Within HSE06 on r²SCAN+rVV10 geometries, monoclinic P21/c HfO2 with 6.25% cation-site La doping and 1.56% of O sites vacant for charge compensation (epitaxial constraint: polar phase (001), biaxial strain 0%, orientation of lowest energy for this phase, 1 SQS, Hf30La2O63) (remark: not checked against measurements) is found to have a total energy relative to the ferroelectric orthorhombic (Pca2_1) film of -30.0 meV per formula unit.
Within r2SCAN, tetragonal P42/nmc ZrO2 with Sc substituting 12.5% of the cation sites and charge-compensating vacancies on 3.12% of the O sites (epitaxial constraint: polar phase (111), biaxial strain 0%, orientation of lowest energy for this phase, 1 SQS, Zr28Sc4O62) (remark: the same calculation in r2SCAN+rVV10 missed its lab check; the polar phase is strongly distorted) is found to have a total energy relative to the ferroelectric orthorhombic (Pca2_1) film of -3.6 meV per formula unit.